Relaxed structures from a DFT study of interstitial Cu at the perfect screw dislocation in InP (F-43m)

They can include metastable forms and reference structures, such as a clean host or a free molecule. Learned potentials proposed many of the starting structures, and made any amorphous part.

The defect in the dipole's cell (CuIn288P288, charge +1), relaxed in r2SCAN:
577
Lattice="22.1075 -20.4519 2.0873 21.4886 20.4519 -2.0897 0 0 16.707" pbc="T T T"
In 31.32 10.661 -1.006
P 14.4 9.719 -0.795
P 28.898 9.853 -0.797
In 14.392 7.163 -0.703
P 26.489 6.424 -0.606
P 21.648 9.804 -0.567
In 16.806 10.587 -0.635
In 24.054 10.681 -0.607
P 16.806 13.144 -0.603
In 26.458 14.114 -0.632
P 19.25 6.374 -0.541
In 21.654 7.248 -0.517
P 24.05 13.237 -0.537
In 19.209 14.021 -0.508
In 19.28 3.822 -0.382
P 19.19 16.575 -0.346
In 21.587 17.461 -0.324
In 42.379 0.418 0.026
P 21.501 20.007 -0.025
In 6.024 0.5 0.106
In 31.263 0.531 0.201
P 26.75 -3.803 0.413
In 14.7 -3.072 0.413
P 5.918 3.038 0.415
In 37.42 3.748 0.447
In 29.162 -2.93 0.513
P 35.017 2.827 0.625
P 12.348 -4.043 0.739
In 8.327 3.85 0.678
In 12.288 -6.558 0.822
P 8.329 6.416 0.784
P 31.631 -7.217 0.86
In 32.556 7.237 0.931
P 10.749 9.776 1.019
P 32.555 9.795 1.034
In 10.746 7.211 1.132
P 9.839 -7.239 1.187
In 34.028 -6.373 1.236
P 33.991 -3.777 1.337
In 30.118 3.957 1.333
P 30.121 6.491 1.254
In 13.173 10.584 1.251
In 27.689 10.704 1.332
P 13.231 2.89 1.379
P 15.617 6.337 1.422
P 27.697 13.265 1.416
P 11.15 -0.612 1.521
In 18.025 7.201 1.532
In 25.28 7.283 1.494
P 18.02 9.759 1.469
P 25.28 9.839 1.466
In 20.426 10.632 1.524
In 15.583 13.995 1.469
P 4.944 -3.781 1.646
In 36.433 -3.037 1.636
In 7.341 -2.873 1.566
P 27.74 3.013 1.633
In 15.627 3.779 1.583
P 22.877 6.404 1.574
P 20.418 13.188 1.579
In 22.823 14.064 1.572
P 20.493 2.965 1.738
In 22.889 3.848 1.732
P 22.792 16.616 1.747
P 36.256 -0.49 1.975
In 13.459 0.383 2.003
In 27.701 0.448 1.982
P 18.2 -0.467 2.112
P 25.331 -0.42 2.065
In 20.591 0.42 2.062
In 38.696 0.382 2.088
In 2.388 0.457 2.083
P 7.238 -0.353 2.172
P 20.811 -17.486 2.403
In 23.212 -16.598 2.412
P 23.099 -3.838 2.391
In 18.283 -3.015 2.386
In 25.499 -2.957 2.449
P 15.884 -3.893 2.526
P 38.655 2.922 2.5
In 4.721 3.878 2.521
P 23.182 -14.044 2.563
In 18.337 -13.259 2.607
In 25.59 -13.175 2.644
In 20.738 -9.824 2.614
P 20.727 -7.267 2.559
In 23.133 -6.392 2.568
P 15.926 -14.139 2.715
P 18.329 -10.7 2.668
P 25.589 -10.615 2.672
P 28.003 -7.18 2.724
In 15.897 -6.446 2.666
P 30.461 -3.759 2.711
In 11.038 -3.015 2.698
In 27.997 -9.741 2.815
P 9.553 3.126 2.839
In 33.791 3.768 2.82
In 13.491 -9.851 2.889
P 13.491 -7.3 2.923
In 30.425 -6.335 2.908
P 33.79 6.337 2.95
In 9.485 0.591 3.089
In 31.278 0.581 3.15
In 31.33 10.677 3.158
P 35.285 -7.31 3.3
In 8.626 -6.324 3.322
P 11.984 6.347 3.272
P 31.357 3.119 3.385
In 11.988 3.775 3.392
In 28.901 7.297 3.391
P 14.382 9.761 3.386
P 28.91 9.853 3.396
P 8.664 -3.753 3.518
In 32.834 -3.027 3.528
In 14.393 7.197 3.477
In 16.797 10.603 3.541
In 26.459 14.098 3.537
P 19.246 6.356 3.636
P 26.498 6.436 3.575
P 21.648 9.794 3.609
In 24.054 10.668 3.569
P 16.79 13.163 3.573
P 24.052 13.224 3.637
P 37.683 -3.9 3.695
P 16.852 2.919 3.719
In 26.512 3.88 3.702
In 21.652 7.237 3.656
In 19.198 14.032 3.67
In 40.082 -3.02 3.837
In 3.704 -2.949 3.781
P 24.116 3.003 3.831
In 19.258 3.8 3.798
P 19.168 16.588 3.836
In 21.57 17.472 3.859
P 40.003 -0.47 4.109
P 29.032 -0.362 4.056
In 16.894 0.382 4.136
In 24.182 0.456 4.143
P 14.456 -0.487 4.249
P 3.536 -0.415 4.163
P 21.807 -0.443 4.161
In 35.259 0.372 4.22
In 42.395 0.419 4.162
In 5.908 0.458 4.248
P 21.464 20.018 4.164
P 24.428 -17.45 4.481
In 19.577 -16.65 4.513
P 19.498 -3.873 4.483
In 21.895 -2.99 4.462
In 19.522 -6.426 4.645
P 26.739 -3.786 4.585
In 14.634 -3.031 4.588
P 5.944 3.019 4.595
In 37.438 3.778 4.64
P 19.557 -14.092 4.678
P 26.801 -14.019 4.739
In 21.965 -13.211 4.659
P 21.956 -10.653 4.705
In 24.367 -9.78 4.746
P 17.118 -7.301 4.738
P 24.359 -7.22 4.676
In 29.137 -2.886 4.663
P 32.949 -0.617 4.713
In 14.719 -13.279 4.836
In 17.125 -9.855 4.77
In 26.769 -6.347 4.777
P 35.038 2.886 4.83
In 29.21 -13.17 4.926
P 14.718 -10.727 4.928
P 29.208 -10.615 4.92
P 12.194 -3.775 4.888
In 8.327 3.965 4.901
P 31.635 -7.252 5.04
In 12.232 -6.366 4.989
P 8.315 6.498 4.974
In 32.549 7.22 5.075
In 31.629 -9.812 5.154
P 10.752 9.79 5.2
P 32.551 9.781 5.198
In 10.754 7.227 5.308
P 9.834 -7.211 5.367
In 34.083 -6.572 5.403
P 30.135 6.416 5.448
P 34.146 -4.052 5.484
In 30.116 3.849 5.529
In 13.172 10.592 5.469
In 27.68 10.702 5.503
P 13.213 2.827 5.59
P 15.609 6.314 5.591
P 18.018 9.754 5.637
P 25.276 9.831 5.646
P 27.679 13.255 5.6
In 7.365 -2.919 5.717
In 18.017 7.193 5.703
In 25.28 7.274 5.671
In 20.425 10.631 5.695
P 20.423 13.189 5.747
In 15.582 13.986 5.666
In 22.83 14.069 5.741
P 4.954 -3.801 5.815
In 36.5 -3.087 5.809
P 27.714 3.034 5.807
In 15.612 3.749 5.769
P 22.875 6.405 5.752
P 20.494 2.965 5.909
In 22.891 3.851 5.898
P 22.807 16.624 5.912
In 9.461 0.553 6.04
In 27.814 0.493 6.117
P 18.193 -0.48 6.207
P 36.577 -0.544 6.168
P 25.417 -0.398 6.242
In 20.575 0.417 6.198
P 7.122 -0.414 6.299
In 38.908 0.397 6.267
In 2.371 0.456 6.295
In 13.354 0.346 6.435
In 18.268 -3.023 6.543
P 20.808 -17.489 6.572
In 23.208 -16.605 6.581
P 23.115 -3.827 6.579
In 25.516 -2.939 6.635
P 23.182 -14.05 6.74
P 20.734 -7.258 6.743
In 23.142 -6.384 6.75
P 15.872 -3.908 6.657
P 38.694 2.925 6.669
In 4.715 3.877 6.672
In 18.345 -13.246 6.784
In 25.59 -13.176 6.823
P 25.582 -10.62 6.847
In 20.744 -9.815 6.795
In 15.892 -6.461 6.823
P 30.41 -3.802 6.849
P 15.936 -14.116 6.899
P 18.335 -10.688 6.852
P 27.987 -7.207 6.893
In 13.485 -9.859 7.018
In 27.995 -9.766 6.987
P 13.478 -7.305 7.017
P 32.957 -0.626 6.973
P 9.542 2.987 6.968
In 33.759 3.772 7.005
In 30.403 -6.363 7.07
In 11.042 -3.125 7.129
P 33.784 6.338 7.106
In 31.325 10.654 7.324
In 32.839 -3.147 7.449
P 11.969 6.339 7.443
In 8.605 -6.346 7.51
In 11.94 3.774 7.544
In 28.887 7.305 7.526
P 35.276 -7.303 7.56
P 11.15 -0.611 7.612
P 31.356 2.977 7.581
P 14.4 9.718 7.56
P 28.903 9.85 7.569
P 8.614 -3.791 7.731
In 14.392 7.162 7.65
In 16.806 10.588 7.718
In 24.054 10.681 7.742
In 26.459 14.113 7.717
P 19.25 6.374 7.811
P 26.498 6.425 7.76
In 21.653 7.249 7.83
P 21.648 9.805 7.786
P 16.806 13.144 7.751
P 24.051 13.237 7.816
In 19.209 14.021 7.845
P 37.672 -3.911 7.92
In 3.72 -2.935 7.946
P 16.884 2.933 7.901
In 26.495 3.868 7.897
In 40.068 -3.026 8.035
P 24.098 3 8.006
In 19.279 3.823 7.971
P 19.19 16.575 8.008
In 21.587 17.461 8.029
In 35.17 0.316 8.136
P 3.623 -0.397 8.338
P 21.769 -0.437 8.326
P 28.917 -0.423 8.28
In 17.1 0.406 8.308
In 24.161 0.45 8.284
P 21.5 20.007 8.329
P 14.769 -0.533 8.4
P 39.996 -0.482 8.371
In 42.379 0.418 8.379
In 6.024 0.5 8.46
In 31.25 0.548 8.508
In 21.877 -2.983 8.632
P 24.419 -17.447 8.659
In 19.602 -16.632 8.692
P 19.476 -3.865 8.655
In 21.969 -13.208 8.835
In 19.509 -6.42 8.82
P 26.749 -3.802 8.766
In 14.7 -3.072 8.765
P 5.918 3.038 8.769
In 37.434 3.747 8.795
P 19.56 -14.081 8.857
P 26.805 -14.017 8.917
P 21.96 -10.653 8.882
In 17.111 -9.847 8.947
In 24.369 -9.782 8.926
P 17.1 -7.289 8.917
P 24.361 -7.225 8.855
In 29.163 -2.935 8.864
P 35.034 2.81 8.948
In 14.712 -13.255 9.008
In 26.77 -6.358 8.954
In 8.327 3.85 9.032
In 29.208 -13.146 9.136
P 14.692 -10.693 9.102
P 29.214 -10.591 9.109
P 12.348 -4.044 9.091
P 8.33 6.416 9.137
P 31.631 -7.218 9.215
In 12.288 -6.559 9.17
In 32.588 7.256 9.214
In 31.64 -9.788 9.337
P 10.75 9.777 9.374
P 32.556 9.803 9.38
P 9.84 -7.245 9.538
In 10.747 7.211 9.486
In 34.029 -6.376 9.591
In 30.078 3.914 9.602
P 30.14 6.484 9.64
In 13.173 10.584 9.605
P 33.992 -3.779 9.692
P 13.231 2.89 9.733
In 27.683 10.712 9.678
P 15.616 6.336 9.775
In 25.266 7.288 9.839
P 18.02 9.759 9.822
P 25.276 9.842 9.82
P 27.696 13.27 9.77
In 15.583 13.995 9.824
In 7.342 -2.873 9.919
P 11.15 -0.612 9.874
In 15.627 3.778 9.937
P 22.868 6.404 9.926
In 18.024 7.201 9.883
In 20.425 10.633 9.875
P 20.418 13.188 9.932
In 22.822 14.065 9.923
P 4.944 -3.782 9.998
In 36.434 -3.043 9.99
P 27.718 3.004 9.98
P 20.492 2.964 10.091
In 22.888 3.848 10.082
P 22.792 16.617 10.1
P 36.259 -0.495 10.331
In 27.701 0.436 10.336
P 25.328 -0.422 10.417
In 13.459 0.383 10.357
In 20.59 0.42 10.414
In 38.699 0.379 10.441
In 2.388 0.457 10.436
P 18.199 -0.467 10.465
P 7.238 -0.354 10.526
P 23.098 -3.839 10.745
In 18.283 -3.016 10.739
P 20.811 -17.486 10.757
In 23.212 -16.598 10.766
In 25.499 -2.959 10.803
P 23.182 -14.044 10.918
P 20.725 -7.268 10.913
In 23.132 -6.393 10.922
P 15.884 -3.893 10.879
P 38.655 2.92 10.854
In 4.721 3.879 10.875
In 18.326 -13.26 10.963
In 25.591 -13.174 10.998
P 18.325 -10.702 11.021
P 25.589 -10.614 11.026
In 20.736 -9.825 10.968
In 15.897 -6.445 11.018
P 15.906 -14.14 11.069
P 28.004 -7.178 11.077
P 30.461 -3.754 11.065
In 11.038 -3.016 11.05
In 33.858 3.719 11.142
In 13.495 -9.847 11.232
In 27.998 -9.739 11.169
P 9.554 3.125 11.192
P 13.491 -7.298 11.274
In 30.426 -6.333 11.262
P 33.734 6.309 11.294
In 9.486 0.59 11.443
In 31.279 0.588 11.467
In 31.332 10.68 11.502
P 11.984 6.346 11.626
P 35.286 -7.31 11.656
In 8.627 -6.325 11.67
P 31.365 3.196 11.728
In 11.989 3.775 11.746
Cu 31.271 5.618 11.673
P 14.383 9.761 11.74
In 14.394 7.197 11.831
In 28.835 7.338 11.754
P 28.907 9.875 11.751
P 8.664 -3.755 11.87
In 32.834 -3.015 11.879
P 26.468 6.43 11.929
In 16.798 10.603 11.895
In 24.049 10.672 11.921
P 16.791 13.162 11.927
In 26.456 14.104 11.888
P 19.241 6.356 11.989
In 21.644 7.238 12.008
P 21.644 9.794 11.962
P 24.05 13.227 11.99
In 19.198 14.032 12.024
P 37.683 -3.9 12.051
In 3.703 -2.947 12.133
P 16.852 2.918 12.073
In 26.507 3.876 12.056
In 40.082 -3.021 12.191
P 24.112 3.001 12.183
In 19.259 3.799 12.152
P 19.169 16.588 12.19
In 21.57 17.472 12.213
P 29.038 -0.344 12.414
P 40.002 -0.471 12.464
P 3.536 -0.414 12.516
P 21.805 -0.445 12.514
In 16.894 0.382 12.49
In 42.395 0.419 12.516
In 24.179 0.453 12.496
P 21.464 20.018 12.518
P 14.456 -0.487 12.603
In 35.265 0.365 12.578
In 5.908 0.458 12.601
P 24.428 -17.45 12.834
P 19.496 -3.876 12.836
In 21.894 -2.992 12.815
In 19.578 -16.651 12.867
P 26.744 -3.78 12.939
In 14.635 -3.031 12.941
P 5.944 3.02 12.948
P 19.551 -14.093 13.031
In 21.962 -13.211 13.012
P 24.361 -7.218 13.029
In 19.52 -6.429 12.998
In 29.143 -2.877 13.019
In 37.441 3.772 12.997
P 26.803 -14.019 13.092
P 21.955 -10.653 13.058
In 17.122 -9.859 13.124
In 24.367 -9.778 13.1
P 17.114 -7.305 13.091
In 26.771 -6.343 13.131
P 32.941 -0.594 13.064
In 14.71 -13.276 13.198
P 12.193 -3.775 13.241
P 35.041 2.88 13.199
In 29.211 -13.169 13.279
P 14.706 -10.727 13.282
P 29.209 -10.613 13.273
In 12.233 -6.365 13.341
In 8.327 3.965 13.254
P 8.316 6.498 13.328
P 31.635 -7.249 13.393
In 31.63 -9.809 13.508
In 32.579 7.276 13.515
P 10.752 9.791 13.553
P 32.549 9.814 13.557
P 9.834 -7.211 13.719
In 10.755 7.228 13.661
In 34.082 -6.563 13.754
P 34.144 -4.041 13.836
P 30.138 6.389 13.773
In 13.172 10.595 13.821
P 13.213 2.827 13.944
P 15.609 6.314 13.945
In 27.669 10.716 13.861
In 30.095 3.795 13.959
In 25.26 7.279 14.031
P 18.018 9.753 13.991
P 25.27 9.834 13.998
In 20.425 10.631 14.05
P 27.676 13.265 13.952
In 15.582 13.987 14.02
In 7.366 -2.919 14.069
In 15.613 3.749 14.123
P 22.863 6.404 14.104
In 18.017 7.193 14.058
P 20.423 13.189 14.101
In 22.829 14.07 14.096
P 4.953 -3.797 14.168
In 36.5 -3.082 14.165
P 27.688 3.022 14.165
P 20.495 2.964 14.263
In 22.892 3.85 14.255
P 22.807 16.625 14.266
In 9.461 0.553 14.394
P 36.573 -0.541 14.534
In 27.807 0.481 14.483
P 18.193 -0.48 14.561
P 25.41 -0.404 14.597
In 20.575 0.416 14.552
In 38.906 0.397 14.622
In 2.371 0.456 14.649
P 7.122 -0.414 14.653
In 13.354 0.346 14.789
P 20.807 -17.489 14.927
In 23.208 -16.605 14.935
P 23.113 -3.83 14.933
In 18.268 -3.023 14.897
P 15.872 -3.907 15.011
In 25.514 -2.943 14.99
P 38.692 2.924 15.03
In 4.715 3.877 15.025
P 23.183 -14.05 15.091
In 18.336 -13.247 15.136
In 20.742 -9.818 15.148
P 20.732 -7.26 15.097
In 23.141 -6.386 15.103
In 25.591 -13.176 15.175
P 18.33 -10.69 15.206
P 25.583 -10.619 15.2
P 27.988 -7.204 15.247
In 15.894 -6.459 15.178
P 30.412 -3.796 15.205
P 15.92 -14.121 15.258
In 27.996 -9.764 15.34
P 32.95 -0.612 15.323
P 9.543 2.987 15.322
In 13.494 -9.85 15.379
P 13.478 -7.299 15.372
In 30.403 -6.358 15.424
In 33.75 3.771 15.376
In 11.043 -3.125 15.483
P 33.785 6.338 15.509
In 32.84 -3.132 15.802
P 11.97 6.34 15.797
P 35.275 -7.299 15.911
In 8.605 -6.346 15.864
In 11.94 3.774 15.898
In 28.88 7.31 15.909
P 11.15 -0.611 15.966
P 31.362 2.975 15.985
P 8.614 -3.791 16.084
P 37.672 -3.91 16.274
In 3.72 -2.934 16.301
P 16.885 2.933 16.254
In 26.498 3.867 16.272
In 40.068 -3.026 16.389
P 24.1 2.999 16.362
In 35.158 0.339 16.496
P 28.92 -0.419 16.638
In 24.16 0.449 16.642
P 39.996 -0.481 16.726
P 3.623 -0.397 16.691
P 21.768 -0.437 16.681
In 17.1 0.406 16.662
P 14.769 -0.532 16.754
P 24.419 -17.447 17.012
In 19.599 -16.633 17.047
P 19.476 -3.865 17.008
In 21.877 -2.984 16.986
P 19.561 -14.082 17.205
In 21.97 -13.209 17.185
P 21.96 -10.653 17.234
P 24.361 -7.226 17.208
In 19.509 -6.421 17.175
P 26.805 -14.017 17.269
In 17.112 -9.847 17.304
In 24.369 -9.782 17.279
P 17.099 -7.289 17.271
In 26.77 -6.359 17.308
In 14.713 -13.254 17.378
In 29.208 -13.146 17.489
P 14.691 -10.693 17.462
P 29.214 -10.591 17.462
In 31.64 -9.787 17.689
